Calculated properties

Ti2RuZn (space group P4/mmm) | DFT-PBEsol | Debye temperature from elastic constants 446.2 K
Sc2VAlN (space group P4/mmm) | MACE-MPA-0 (machine-learned potential) | shear modulus (VRH average) 78.60 GPa | E_Hill 193.7 GPa | c11 199.1 GPa | c12 61.94 GPa | c13 78.22 GPa | c33 262.2 GPa